compound, space group, theory, result
Ir3Co4, R3m, HSE06, net magnetization 1.23 μB per atom
HfTi5C4, P3m1, r2SCAN+D3(BJ)-ATM, average DOS within approximately ±0.2 eV of the Fermi level 0.293 states/eV per atom